First-principles data

[r²SCAN+rVV10] rhombohedral Al1 As1 Ga1 N1 in R3m, rhombohedral, in the unit cell of GaAlNSb: average nearest-neighbor distance = 2.045 Å, mean first-shell distance ⟨R⟩ for the As site = 2.476 Å